{"compound": "SiCl4 adsorbed on bare MgO(100)", "system": "coverage 0.71 per nm², intact", "method": "r2SCAN+rVV10", "remark": "a bond of the surface opens", "shortest bond from adsorbate Cl to surface Mg [Å]": 2.63, "shortest bond from adsorbate Si to surface O [Å]": 1.65, "largest adsorption-induced change in Si-Cl bond length [Å]": 0.160}